Simulation summary

orthorhombic SiTe (space group Cmc2_1, no. 36) by r2SCAN+rVV10 => electron effective mass parallel to the layers 0.23 mₑ, n-type DOS effective mass 0.53 mₑ, effective density of states in the conduction band at 300 K 9.8e+18 cm^-3, energy offset of the second conduction band from the first 0.91 eV, effective hole mass 0.66 mₑ, effective mass of holes within the layers 0.54 mₑ
orthorhombic La2Pd2Sn (space group Immm, no. 71) by r²SCAN => Bader partial charge averaged over La sites 1.42 e, Bader partial charge averaged over Pd sites -1.03 e, Bader partial charge averaged over Sn sites -0.80 e